We ran r2SCAN on a (11-20) slab of YNi₄GaAl₂ in R-3m (d_slab = 8.0 Å) and found that its average nearest-neighbor distance is 2.425 Å, its film thickness measured between the outermost atomic centers is 6.441 Å and its shortest interatomic contact is 2.307 Å.